Simulation summary

- Y2Pt3AlGe4 (P-4m2): r2SCAN nearest-neighbour bond length d(Pt–Ge) 2.43 angstrom, nearest-neighbour bond length d(Al–Ge) 2.58 angstrom, nearest-neighbour bond length d(Y–Ge) 3.07 angstrom